First-principles data

Calculations on CrS$_{4}$Se$_{2}$V$_{2}$ (space group No. 156) ((0001) plane strained biaxially by +2.25%) with LDA (VWN) yield a density of states within about 0.2 eV of the Fermi level of 0.578 states/eV per atom, a spin polarisation near the Fermi level of -32.74 % and a largest spin moment on one atom of 0.552 μB.

With GGA-PBEsol, we obtain for Mg4SiGe3P2As6 (space group P1) (+0.75% uniaxial strain along [001]) a calculated band gap of 1.05 eV.